{"formula": "PtIrBr7", "sg": "Fddd, orthorhombic", "xc": "r²SCAN+rVV10", "formation energy [eV/atom]": -0.34}
{"formula": "CuInGe2P4", "sg": "P-42c, tetragonal", "xc": "r²SCAN+rVV10", "formation energy [eV/atom]": -0.16}
{"formula": "Ag3Zn3Sn2S6", "sg": "I-43m, cubic", "xc": "r²SCAN+rVV10", "formation energy [eV/atom]": -0.60}
{"formula": "La4CuMn3P3O4Te", "sg": "P4/nmm", "xc": "r²SCAN", "formation energy [eV/atom]": -2.19}
{"formula": "Cr25Ge3", "sg": "P-4m2, tetragonal", "xc": "r²SCAN", "formation energy [eV/atom]": 0.01}
{"formula": "Ti3Fe4Ge", "sg": "Im-3m", "xc": "r²SCAN", "formation energy [eV/atom]": -0.22}
{"formula": "Ir2SiO6", "sg": "P21, monoclinic", "xc": "r²SCAN", "formation energy [eV/atom]": -1.55}
{"formula": "CrFePtCu", "sg": "P-1, triclinic", "xc": "r²SCAN", "formation energy [eV/atom]": -0.11}
{"formula": "Cu2RhTiO6", "sg": "P21, monoclinic", "xc": "r²SCAN", "formation energy [eV/atom]": -1.53}
{"formula": "TiFeBe4", "sg": "P-6m2, hexagonal", "xc": "r²SCAN", "formation energy [eV/atom]": -0.14}
{"formula": "Sc3HfFePd3Sb4", "sg": "R3m, rhombohedral", "xc": "r²SCAN+rVV10", "formation energy [eV/atom]": -0.92}
{"formula": "Co3CuBeSi3", "sg": "R3, rhombohedral", "xc": "r²SCAN", "formation energy [eV/atom]": -0.31}
{"formula": "Ga2N", "sg": "P21212, orthorhombic", "xc": "r²SCAN", "formation energy [eV/atom]": -0.39}
{"formula": "Tl4In2Se5", "sg": "Pna21, orthorhombic", "xc": "HSE06+D3", "formation energy [eV/atom]": -0.51}
{"formula": "Ag2PtZrO5", "sg": "C2/m, monoclinic", "xc": "r²SCAN", "formation energy [eV/atom]": -1.42}
{"formula": "Ga7B3", "sg": "P-3m1, trigonal", "xc": "r²SCAN", "formation energy [eV/atom]": 0.23}